[r²SCAN+rVV10] CuMg2Se6 (P2_1/c): E_f = -0.66 eV/atom
[HSE06] B3 magnesium monoxide: E_f = -2.67 eV/atom [measured: MgO (Fm-3m): formation enthalpy = -601.7 kJ/mol, or -3.1181 eV/atom (298 K, coarse-crystalline)]